Simulation summary

rutile stannic oxide (space group P4$_{2}$/mnm), external pressure of 6 GPa by PBE+D3(BJ) (remark: doubtful: it includes the strain energy of another functional's geometry) => enthalpy relative to the P6222 phase -817.3 meV atom⁻¹
germania (space group P4$_{1}$2$_{1}$2), external pressure of 6 GPa by r²SCAN+D3(BJ) (remark: doubtful: it includes the strain energy of another functional's geometry) => enthalpy relative to the P6222 phase -194.8 meV atom⁻¹
alpha-quartz silicon dioxide (space group P3$_{2}$21), external pressure of 5 GPa by non-SCC DFTB (tight binding) => enthalpy relative to the P6222 phase -46.04 meV atom⁻¹
carbon dioxide (space group P4$_{2}$/mnm), external pressure of 9 GPa by PET-OMAD-S+D3(BJ) (machine-learned potential) => enthalpy relative to the P6222 phase 717.3 meV atom⁻¹